[r2SCAN-L] BiSbTe3 (C2/m, #12), P_Te center (next to 4 Te), 16.7% P substitution (remark: doubtful: it relaxed to a cell whose proportions differ from the given one's by over 8%): density of states within about 0.4 eV of the Fermi level = 0.333 states/eV per atom
[r2SCAN+rVV10] Mo4S2SeTe5 (P3m1, #156), v_Mo[0] center (site 3 of 4), supercell size: 36 atoms: calculated gap between filled and empty levels = 0.000 eV
[HSE] Ba2AuGa3Al4 (P-4m2, #115), Al_Ga[0] center (4-fold site), 30-atom supercell, referenced to the pure elements (remark: doubtful: it includes the strain energy of another functional's geometry): defect formation energy = 0.19 eV
[HSE] UAu2Al2 (Cmme) (remark: not the ground state): density of states within about 0.2 eV of the Fermi level = 0.451 states/eV per atom, spin polarisation near the Fermi level = 11.44 %, largest spin moment on one atom = 2.741 μB
[r²SCAN] BaPd4B (Pnma): volume = 17.4 Å³/atom
[GGA-PBEsol] Ni7B3 (P63mc), neutral Ni vacancy (site 1 of 3), 40-atom cell: density of states within about 0.4 eV of the Fermi level = 0.608 states/eV per atom
[GGA-PBEsol] Ba2Au3CuAs4 (C222, #21): density of states within about 0.4 eV of the Fermi level = 0.355 states/eV per atom
[HSE] TiPtAuCu (I-4m2), (100) surface, 9.7 Å film: calculated band gap = 0.00 eV
[PET-OMAD-S (machine-learned potential)] Pt5Au(110) surface (P4/mmm, #123), 7.9 Å slab: surface energy = 1.91 J/m2
[DD-RSH-CAM] RbYTl2I6 (R3, #146): calculated band gap = 4.73 eV
[GGA-PBEsol] ordered Cs0.2Rb0.8F (C2/m, #12), Cs_Rb[0] center (site 2 of 2), 30-atom supercell, referenced to the pure elements: defect formation energy = 0.04 eV
[DFT-LDA] YSc2InN4 (Cmmm, #65), Cd_In center, substitution level 1/6: net spin moment of the cell = 1 μB, largest spin moment on one atom = 0.154 μB